DFT-PBEsol gives Zn₃STe₂ (Imm2) an elastic Debye temperature of 254.9 K. DFT-PBEsol predicts that Ca₂Pd₂Ag (C2/c) has an elastic Debye temperature of 240.0 K. r²SCAN+rVV10 gives C4H8N10O8 (P-1) (+0.8% biaxial strain in the (010) plane) (remark: doubtful) a mean electron mass of 4.26 m_e. DFT-PBEsol gives CrRh₂Se₄ (C2/m) (↑↑↓ spin order) a mean distance to the nearest neighbour of 2.469 Å.